NH3 adsorption on chlorinated monoclinic HfO2(-111) bearing 2.3 μ1-Cl and 6.9 μ2-Cl per nm², molecularly adsorbed at 0.76 per nm² / r2SCAN+rVV10 / shortest adsorbate–surface N–Hf distance 2.47 Å / largest Δd(N-H) on adsorption 0.008 Å